Formula; Symmetry; System; Theory; Remark; Result; experiment
Sc₂InBN₄; Pm, no. 6; -; DFT (r2SCAN); -; hole mass (harmonic mean over directions) 0.726 m_e; -
Y3CuO6; P2/m; -; SevenNet-0 (machine-learned potential); -; volume 13.0 Å³ per atom; -
ordered In₀.₇₅Al₀.₂₅As; P4̄3m, no. 215; -; DFT (r2SCAN); -; volume 26.9 Å³ per atom; -
LaScRh; P4/nmm, no. 129; -; PET-MAD-S 1.6 (machine-learned potential); doubtful: it relaxed to a cell whose proportions differ from the given one's by over 8%; "elastic constant C44 0.77 GPa; Poisson's ratio (Hill average) 0.459"; -
ScIn₃GaN₅; R3m, no. 160; -; DFT-PBEsol; -; volume 14.4 Å³ per atom; -
In₂O₃; C2/m, no. 12; fixed Sc₂O₃ cell; AM05; -; computed band gap 1.24 eV; unstrained In2O3 (Ia-3): band gap = 2.8 eV (indirect)
ScZrRuFe; F4̄3m, no. 216; -; DFT (r2SCAN); -; lowest optical phonon at the zone centre (negative if imaginary) 188.8 cm⁻¹; -
NaSrLaBr6; P3; -; MACE-MPA-0 (machine-learned potential); -; volume 29.8 Å³ per atom; -